Simulation summary

crystal; case; functional; remark; result
amorphous Al2O3 with 7.2 OH/nm²; reaction PH2(tBu) → PH(tBu)* + H* (PH2(tBu) = (tert-butyl)phosphine), 1.11 nm² cell; ωB97M-V//r²SCAN+rVV10; "not checked against measurements; one patch of a glass that a learned potential made; the slab has a lower form"; reaction energy (from the separated reactants to the adsorbed products) 1.20 eV
cleavage of adsorbed BHOC(CF3)(CHC(CF3)(O)) into surface-bound hexafluoroacetylacetonate and BH on the (211) face of iridium; hfac: hexafluoroacetylacetonate; r²SCAN+rVV10//rev-vdW-DF2; not checked against measurements; reaction energy (each species adsorbed separately) -0.39 eV